Calculated properties

Crystal, Symmetry, Method, Remark, Result
α-NaFeO2-type SrHfN2, R-3m, DFT (r2SCAN), the crystal is unstable, energy released on reaction with solid magnesium 0.35 eV per Mg atom
NdPtSi, #109, DFT (r2SCAN), -, energy released on reaction with solid magnesium 0.20 eV per Mg atom; first-step magnesium uptake by weight of starting material 8.8 %
Cu2Lu2OZr2, #139, DFT (r2SCAN), the crystal is unstable, energy released on reaction with solid magnesium 0.94 eV per Mg atom
Cu2Hf2OTh2, #139, DFT (r2SCAN), the crystal is unstable, energy released on reaction with solid magnesium 2.50 eV per Mg atom
InOSc2, #194, DFT (r2SCAN), the crystal is unstable, energy released on reaction with solid magnesium 0.29 eV per Mg atom
Al3NiSi2Y3, #189, DFT (r2SCAN), -, energy released on reaction with solid magnesium 0.21 eV per Mg atom; first-step magnesium uptake by weight of starting material 5.3 %
MgBe2N2, P-3m1, vdW-DF-cx, -, energy released on reaction with solid magnesium 0.00 eV per Mg atom
C5KNiY2, #31, DFT (r2SCAN), the crystal is unstable, energy released on reaction with solid magnesium 0.14 eV per Mg atom